PBEsol on HSE06 geometries gives interstitial Ti in diamond cubic Si (Fd-3m) (charge +2, spin 1, about C3v symmetry, nucleus: Si with 4 Si at 2.34 to 2.42 Å and 1 Ti at 2.51 Å, 2.51 Å from the atom with the most spin) a spin-up minus spin-down electron count in the atom's Voronoi cell of 0.058 electrons.